Calculated properties

a mean-field microkinetic model on rev-vdW-DF2 (worse than guessing on published processes) gives thermal ALD of MoSi2 on Si-terminated hexagonal MoSi2(10-11) from Mo(N(CH3)2)4, then SiH4 (doses: 10 Pa for 2 s then 100 Pa for 10 s, with 5 s purges) (remark: this model missed its lab check; growth from the precursor alone may be false; the model has no sink for the precursor's carbon, so any that stays limits growth; saturation is unsure, as dense layers rebuild the surface; unlimited, CVD-like growth from an endless supply of gas, off the film's composition, with solid MoC favoured) a net per-cycle Mo growth at 100 °C of 7.7 atoms/nm² and a net per-cycle Si growth at 100 °C of 5.3 atoms/nm². a mean-field microkinetic model on optB88-vdW//rev-vdW-DF2 (worse than guessing on published processes) predicts that thermal ALD of Mo on Mo(111) from MoCl4, then B2H6 (doses: 10 Pa for 2 s then 100 Pa for 10 s, with 5 s purges) (remark: this model missed its lab check; saturation is unsure, as dense layers rebuild the surface; self-limited growth, with solid MoB favoured) has a net per-cycle Mo growth at 300 °C of 9.6 atoms/nm². a mean-field microkinetic model on r2SCAN+rVV10//rev-vdW-DF2 (worse than guessing on published processes) predicts that thermal ALD of Mo2N on Mo/N-terminated β-Mo2N(001) from MoF6, then NH3, then H2 (doses: 10 Pa for 2 s then 100 Pa for 10 s then 100 Pa for 10 s, with 5 s purges) (remark: this model missed its lab check; the model lacks some of a nitride's states, so a lack of growth may be false; saturation is unsure, as dense layers rebuild the surface; no growth of Mo2N; that may be false, as this functional puts deposition too far uphill) has a net per-cycle Mo growth at 100 °C of 0.00 atoms/nm², a net per-cycle N growth at 100 °C of 0.00 atoms/nm², a net per-cycle Mo growth at 200 °C of 0.00 atoms/nm², a net per-cycle N growth at 200 °C of 0.00 atoms/nm², a net per-cycle Mo growth at 300 °C of 0.00 atoms/nm² and a net per-cycle N growth at 300 °C of 0.00 atoms/nm². a mean-field microkinetic model on r2SCAN+rVV10//rev-vdW-DF2 (worse than guessing on published processes) gives Mo5Si3 thermal ALD with alternating MoF6 and SiH3N(CH3)2 pulses, MoF6 first, on Si-terminated Mo5Si3(110) (doses: 10 Pa for 2 s then 100 Pa for 10 s, with 5 s purges) (remark: this model missed its lab check; some by-products' volatility is assumed; saturation is unsure, as dense layers rebuild the surface; no growth of Mo5Si3, with solid C favoured; that may be false, as this functional puts deposition too far uphill) a net per-cycle Mo growth at 200 °C of 0.00 atoms/nm² and a net per-cycle Si growth at 200 °C of 0.00 atoms/nm². a mean-field microkinetic model on RPBE//rev-vdW-DF2 (worse than guessing on published processes) gives thermal ALD of Mo3Si on Si-terminated Mo3Si(110) using MoOCl4, SiH4 and H2 in sequence (doses: 10 Pa for 2 s then 100 Pa for 10 s then 100 Pa for 10 s, with 5 s purges) (remark: this model missed its lab check; some by-products' volatility is assumed; saturation is unsure, as dense layers rebuild the surface; no growth of Mo3Si, with solid SiO2 favoured; that may be false, as this functional puts deposition too far uphill; the amount may depend on the film's assumed reach; not yet steady) a net per-cycle Mo growth at 100 °C of 0.00 atoms/nm² and a net per-cycle Si growth at 100 °C of -0.0091 atoms/nm².